Simulation summary

titanium carbide (space group P63/mmc); MACE-MPA-0 (machine-learned potential); heat of formation -0.35 eV per atom [measured: TiC (Fm-3m): formation enthalpy -184.1 kJ/mol (298.15 K, oxygen bomb calorimetry)]
PVSe4 (space group P-6m2); MACE-MPA-0 (machine-learned potential) (remark: doubtful: it includes the strain energy of another functional's geometry); heat of formation -0.17 eV per atom
AgCuBr2 (space group P-4m2); r2SCAN+D3(BJ) (remark: doubtful: it includes the strain energy of another functional's geometry); heat of formation -0.39 eV per atom
IrMoRu5W (space group Amm2); DFT-LDA (remark: doubtful: it includes the strain energy of another functional's geometry); heat of formation -0.14 eV per atom